Simulation summary

PBEsol+D3 gives AsBiMgO4 in No. 8 (remark: doubtful: it includes the strain energy of another functional's geometry) an energy of mixing from MgBi2O4 and MgAs2O4 in the C2/m structure of 6.017 meV/atom.